DFT results

RPBE//rev-vdW-DF2 predicts that the (112) facet of tetragonal MoSi2, Si-terminated, with adsorbed PF3 (1.24 nm² cell) (remark: not checked against measurements) has a mean energy of adsorption per adsorbed species at 0.8 nm⁻² (more negative = stronger binding, zero = unbound) of 0.29 eV, a mean energy of adsorption per adsorbed species at 1.6 nm⁻² (more negative = stronger binding, zero = unbound) of 0.19 eV, a mean energy of adsorption per adsorbed species at 2.4 nm⁻² (more negative = stronger binding, zero = unbound) of 0.17 eV, a mean energy of adsorption per adsorbed species at 3.2 nm⁻² (more negative = stronger binding, zero = unbound) of 0.14 eV and a mean energy of adsorption per adsorbed species at 4.0 nm⁻² (more negative = stronger binding, zero = unbound) of 0.26 eV.